Q: What does LDA give for δ-titanium hydride (Fm-3m, #225) (-2.4% [111] uniaxial strain) (remark: without LO-TO splitting)?
A: The highest optical phonon frequency at Γ is 1397 cm⁻¹.

Task: estimate the PBEsol result for thortveitite-type indium germanate (C2/m, #12).
Answer: minimum distance from Ge to its nearest neighbors 1.733 angstrom and maximum first-shell Ge–neighbour separation r_max 1.767 angstrom

Task: estimate the PET-OMAD-S (machine-learned potential) result for Cd3HgSe6Zn2 (Cm, #8).
Answer: Voigt–Reuss–Hill shear modulus 17.16 GPa, modulus of elasticity (Hill average) 46.53 GPa, νH 0.356, polycrystalline longitudinal sound velocity 3.564 km s⁻¹, transverse wave speed cT in a polycrystalline solid 1.687 km s⁻¹ and elastic-constant Debye temperature TD 190.2 K

Task: estimate the PBE result for a 2D sheet of Pt2S8TiZr.
Answer: mean nearest-neighbour distance 2.438 angstrom, thickness between the outermost atoms 3.002 angstrom, cell parameter a 3.569 angstrom, b-axis lattice constant 11.81 angstrom and ⟨dNN⟩ (Pt site, 6-fold coordination) 2.426 angstrom

Task: estimate the PBEsol result for AuNi2Sn (Ama2, #40).
Answer: D(E) averaged from about 0.2 eV below to about 0.2 eV above EF 0.652 states/eV per atom

Q: What does SCAN give for a sheet of GaSe?
A: The computed VBM–CBM gap is 2.4 eV.

Q: What does rVV10 give for FeTe4Ti (P2/m, #10) (ε_biax = -2% in the (100) plane)?
A: The maximum first-shell Fe–neighbour separation r_max is 2.700 angstrom and the εzz (z normal to the (100) plane) is 2.593 %.

Q: What does MACE-MPA-0 (machine-learned potential) give for InN8Sc4Y3 (Pm, #6)?
A: The bulk modulus K is 177 GPa.